r²SCAN predicts that the (100) surface of Mo6Fe11C5 [C2/m] has a surface energy per unit area of 2.31 J m-2. r²SCAN predicts that a Lu₂TiO₅(110) slab [Ama2] has a surface energy per unit area of 1.07 J m-2. r²SCAN gives a FeCo₄Al(201̄) slab [C2/m] a surface energy per unit area of 2.38 J m-2. r²SCAN predicts that a Ce₃Sn(111) slab [Pm3̄m] has a surface energy per unit area of 0.97 J m-2. r²SCAN predicts that a Bi₇Ta₃O₁₈(100) slab [C2/m] has a surface energy per unit area of 0.75 J m-2. r²SCAN gives a K₂BaBi₃O₉(112̄0) slab [P3̄m1] a surface energy per unit area of 1.01 J m-2. r2SCAN+U predicts that a Li₂BaMnV₂O₈(011̄1) slab [P3̄] has a surface energy per unit area of 0.66 J m-2. r²SCAN predicts that the (131) surface of Ti3SnO [Cmcm] has a surface energy per unit area of 1.44 J m-2. r²SCAN predicts that a Ti₃O₃N₂(100) slab [Cmcm] has a surface energy per unit area of 1.06 J m-2. r²SCAN gives the (112) surface of TiNi6Ga [P4/mmm] a surface energy per unit area of 2.23 J m-2. r2SCAN+rVV10 predicts that a Sc₄GeTe₃(011̄8) slab [R3̄m] has a surface energy per unit area of 0.69 J m-2. r²SCAN predicts that a Sr₂ZrO₄(111) slab [P4₂/ncm] has a surface energy per unit area of 1.10 J m-2. r2SCAN+rVV10 predicts that the (100) surface of SmCrS3 [Pnma] has a surface energy per unit area of 0.95 J m-2. r²SCAN gives the (11-22) surface of BaMg2Cl6 [P-31m] a surface energy per unit area of 0.30 J m-2. r2SCAN+rVV10 predicts that a BaMnTe₂(201) slab [Pnma] (remark: perhaps lowered by a distortion) has a surface energy per unit area of 0.48 J m-2. r²SCAN predicts that a NbW₂B₄(015) slab [Immm] has a surface energy per unit area of 2.33 J m-2.